When RbSnInBr₄Cl₂ (C2) (-2.4% biaxial strain in the (001) plane) is calculated with PBEsol, the volume per atom is 36.1 Å³/atom.
When MgLi₅ (P6̄2m) is calculated with PBEsol (remark: without LO-TO splitting), the highest phonon wavenumber at q = 0 (without LO–TO splitting) is 321 cm⁻¹.
We ran HSE06 on MgSn2ZnSe4 (P-42m) and found that its calculated electronic band gap is 0.53 eV.
We ran HISS on CuIn₂SbSe₂ (I4̄m2) and found that its calculated electronic band gap is 0.65 eV.
When LiAlSn₂O₆ (R3) is calculated with LDA, the calculated electronic band gap is 2.54 eV.
When LaZn₂HgSi (Fmm2) is calculated with SevenNet-0 (machine-learned potential) (remark: doubtful: it relaxed to a cell whose proportions differ from the given one's by over 8%), the Γ-point frequency of the computational cell's topmost phonon branch is 245.0 cm⁻¹ and the energy relative to the composition-weighted average of LaZn₃Si and LaHg₃Si in their I4mm forms is -11.67 meV per atom.
We ran PBEsol+SOC on Ge₆SiC (P3m1) and found that its near-Fermi-level density of states (DOS, window half-width ≈ 0.2 eV) is 0.087 states/eV per atom.
We ran PBEsol+DMFT on L12 TaCo₃ (Pm3̄m) and found that its largest paramagnetic-state d-shell local moment at long times is 0.220 Bohr magnetons, its largest instantaneous d-shell magnetic moment is 1.439 Bohr magnetons and its effective mass enhancement is 1.478.
We ran PBEsol on Cd₂Zn₄SeS₅ (P1) and found that its calculated electronic band gap is 1.45 eV.
When Hf2ZrVN4 (Pmmm) is calculated with MACE-MPA-0 (machine-learned potential), the volume per atom is 11.2 Å³/atom.
When ZnGa₂Se₂Te₂ (P1) is calculated with r2SCAN, the volume per atom is 27.5 Å³/atom.
When AgAuAl₂O₄ (P6̄m2) (+3% uniaxial strain along [0001], other dimensions held) is calculated with PBEsol, the strain-induced change in total energy is 13.87 meV per atom and the stress along the uniaxial loading direction (positive for tension) is 13.26 GPa.